Simulation summary

In2GeSiO7 in Cm, monoclinic, substitutional Pb on the In site, 1 in 6 by GAM -> net spin moment of the cell 0.926 μB, largest spin moment on one atom 0.256 μB